According to transition-state theory on rev-vdW-DF2//r2SCAN+rVV10, RuO4 adsorbed on a full inhibitor layer of acetic acid (bound by AcOH + OH* → C2H3O2* + H2O; 3.4 per nm²), less one molecule per cell, on amorphous SiO₂ surface bearing 4.1 OH groups per nm² (cell footprint 1.45 nm²) (remark: not checked against measurements; one patch of a glass that a learned potential made; the slab has a lower form; with estimated vibrations) has an Arrhenius Ea for molecular desorption at 250 °C of 0.26 eV, a log10 of the first-order rate constant for molecular desorption in s⁻¹ at 150 °C of 12.3 and a log10 of the first-order rate constant for molecular desorption in s⁻¹ at 250 °C of 12.9.